Computed values

| crystal | space group | method | result |
|---|---|---|---|
| Zr5NiPt2 | P-4m2 | EAM (force field) | highest Gamma-point phonon wavenumber of the calculated cell 313.4 cm⁻¹ |
| MgCd5Y3Ag3 | Imm2 | SevenNet-0 (machine-learned potential) | highest Gamma-point phonon wavenumber of the calculated cell 206.6 cm⁻¹; mixing energy relative to Mg2YAg and Cd2YAg in the F-43m structure -0.664 meV per atom |